First-principles data

When an O atom (bonded to 2 Ga and 1 Zn; 3.98 Å from the defect) at interstitial H (charge -1; as a hydroxyl; nearest metals Ga at 2.2 Å, Ga at 2.3 Å, Ga at 2.6 Å, Zn at 2.7 Å and Ga at 2.8 Å) in amorphous InGaZnO4 (cooled at 270 K/ps) is calculated with DFT (r2SCAN) (remark: not checked against measurements; a learned potential made the glass; metals trap two of the electrons, and in HSE06 such forms are almost never as stable as charge +1; includes a lasting rearrangement of the glass; without the cell's charged background, about 0.2 eV higher per unit of positive charge; with the core hole its sign may differ), the initial-state chemical shift of the O 1s binding energy from its mean in the defect-free film is 0.08 eV and the initial-state contribution to the O 1s binding energy shift, referenced to the same atom with no defect present is 0.07 eV.